Computed values

[r²SCAN] V_O with 2 added H near the a-HfO2/a-SiO2 interface, distance from interface 1 into the amorphous HfO2: 2.7 Å (remark: one site in one model; the passivant doesn't stay bonded at the defect; the same calculation in HSE06 missed its lab check): Et − Ev (+4/+2), a-HfO2 = 1.79 eV
[HSE06] V_O with added H near the a-HfO2/a-Al2O3 interface, distance from interface 1 into the amorphous HfO2: 5.5 Å (remark: one site in one model; a metastable level; the passivant doesn't stay bonded at the defect; includes a wider rearrangement of the stack; its depth differs with its charge; this method missed its lab check): Et − Ev (+2/+1), a-HfO2 = 2.14 eV